First-principles data

- Mg3PtPd2Ga3 in P-62m, (10-10) surface, 18.0 Å film: DFT-r2SCAN electron work function 4.05 eV
- Mg-La-Y compound Mg₃La₄Y in P4/mmm, #123: DFT-r2SCAN N(E) within ~0.4 eV of E_F 1.151 states/eV per atom
- SrZnO₂ (strontium zinc oxide) in P3₁21, #152, (10-10) surface, 6.5 Å thick film: DFT (LDA) specific surface energy 1.37 J/m^2
- PtPdSi (platinum palladium silicide) in P4/nmm, #129, indium incorporated on the silicon sublattice, 1/8 substitution: DFT-r2SCAN cell length a 3.816 Å, cell parameter along the c axis 6.342 Å, ⟨d_NN⟩ (dopant site, 9-fold coordination) 2.779 Å, atomic volume change ΔΩ/Ω_0 2.253 %
- V-Ni-Au compound V₂NiAu in P4/mmm, #123, neutral vanadium on the gold site, 32-atom supercell, referenced to the pure elements: DFT (LDA) (remark: doubtful: it includes the strain energy of another functional's geometry) defect formation energy 0.70 eV
- Zr-Ga-Sn compound Zr₅GaSn₃ in P6₃/mcm, #193, arsenic incorporated on the tin sublattice, 1/12 substitution: DFT-PBEsol N(E) within ~0.4 eV of E_F 0.601 states/eV per atom
- PbGeTeO6 in P312: DFT-HSE06 volume per atom 13.7 Å^3/atom
- Ag-Cd compound AgCd in Pm-3m, #221, (110) surface, 11.7 Å thick film: DFT (LDA) (remark: doubtful) N(E) within ~0.2 eV of E_F 0.363 states/eV per atom
- ZnV2O6 in Amm2, (110) surface, 7.4 Å film: HISS ionization potential 9.54 eV
- Zr2CoNiSb2 in I-42d: HISS N(E) within ~0.4 eV of E_F 0.321 states/eV per atom
- Ni₄Au₂CuAgPb₈ in C2/m, #12: MACE-MPA-0 (machine-learned potential) bulk modulus B 60 GPa
- KGaH₂ (potassium gallium hydride) in Cmcm, #63, (001) surface, 13.5 Å thick film: DFT (LDA) ionization potential 2.62 eV
- La₃Ni₄Si₂ (lanthanum nickel silicide) in C2/m, #12, (110) surface, 14.9 Å thick film: TASK electron work function 2.90 eV
- Cu₂C₃S₃ in P-1, #2, gallium incorporated on the carbon sublattice (site 1 of 3), 1/12 substitution: DFT-r2SCAN substitutional energy 1.28 eV
- YNiSiN, (100)-cut slab, thickness: approx. 7 Å, indexing: ordered cell, substitution: Fe for outermost Ni: DFT-HSE06 N(E) within ~0.2 eV of E_F 0.135 states/eV per atom, spin polarization near the Fermi level 98.88 %, largest local magnetic moment (spin contribution) 2.812 μB
- HfVS2Se2, Cr substituting for V in a sheet, 1 in 6: DFT-r2SCAN electron work function 6.05 eV
- Sr-Pd-In compound SrPdIn in P31m, #157: DFT-PBEsol cell length a 7.533 Å, cell parameter along the c axis 4.400 Å
- Rb₂LiCrBr₆ (rubidium lithium chromium bromide) in P-3m1, #164, (10-10) surface, 18.9 Å thick film: PBEsol+DMFT long-time d-shell moment in the paramagnet (maximum over sites) 3.161 μB, largest unscreened (instantaneous) d-shell local moment 3.331 μB
- TiCrP8 in C2: DFT-HSE06 (remark: doubtful) N(E) within ~0.4 eV of E_F 0.177 states/eV per atom, largest local magnetic moment (spin contribution) 2.134 μB
- Ti₃SiN₂ in P6₃/mmc, #194, neutral oxygen at an interstitial site, 48-atom supercell, referenced to the pure elements: DFT-HSE06 (remark: doubtful: it includes the strain energy of another functional's geometry) defect formation energy -2.21 eV
- Nb-Mo compound Nb₅Mo in Cmmm, #65: DFT-PBEsol volume per atom 17.0 Å^3/atom
- Ti-Au-Al compound Ti₃AuAl₂ in Cmmm, #65, (010) surface, 17.6 Å thick film: BLYP (remark: doubtful: it includes the strain energy of another functional's geometry) specific surface energy 1.30 J/m^2
- Cu₉Zn₂Ge (copper zinc germanide) in P4/mmm, #123, aluminum incorporated on the zinc sublattice, 1/8 substitution: HISS N(E) within ~0.4 eV of E_F 0.197 states/eV per atom
- Ti₂W₂N₃ (titanium tungsten nitride) in I4/mmm, #139, neutral interstitial tungsten, 35-atom supercell, referenced to the pure elements: r2SCAN+SOC (remark: doubtful: it includes the strain energy of another functional's geometry) defect formation energy 9.90 eV